[DFT-PBEsol] PrTiGe(100) surface [P4/nmm], 4.0-Å-thick slab: average nearest-neighbour interatomic distance = 2.715 Å, geometric slab thickness excluding atomic radii = 2.335 Å, smallest interatomic separation = 2.612 Å
[DFT-PBEsol] RuFeIr3 [C2/m], (001) surface, 10.2 Å film: average nearest-neighbour interatomic distance = 2.580 Å, geometric slab thickness excluding atomic radii = 8.224 Å, smallest interatomic separation = 2.565 Å